Computed values

CuRuTa₂ (P4/mmm) by PBEsol => density of states within about 0.4 eV of the Fermi level 0.862 states/eV per atom
U₂RhMg₈ (P4/mmm) by LDA => density of states within about 0.4 eV of the Fermi level 1.982 states/eV per atom, spin polarisation near the Fermi level 59.67 %, largest spin moment on one atom 2.554 μB
FePd8Cu2 (C2/m) by HISS => density of states within about 0.4 eV of the Fermi level 0.344 states/eV per atom, spin polarisation near the Fermi level -48.47 %, largest spin moment on one atom 3.644 μB
MnPtS2 (R-3m), spins alternating (11-20) planes by r2SCAN => density of states within about 0.4 eV of the Fermi level 0.621 states/eV per atom, largest spin moment on one atom 2.413 μB
TaNbNi₂Si₂ (Pmn2₁), at 16 GPa by r2SCAN => density of states within about 0.4 eV of the Fermi level 0.528 states/eV per atom
CrPt9Ag2 (P4/mmm), no spin by PBEsol => density of states within about 0.4 eV of the Fermi level 1.154 states/eV per atom, energy relative to the ferromagnetic start 319.0 meV per Cr atom
Ga₆S₂Se₂Te₅ (C2/m) by TM => density of states within about 0.4 eV of the Fermi level 0.179 states/eV per atom
FeCo₄Pt₈ (C2/m), at 8 GPa by PBEsol (remark: doubtful: the average over energy may be far from the value at the Fermi level itself, and can even change the other way) => density of states within about 0.4 eV of the Fermi level 1.074 states/eV per atom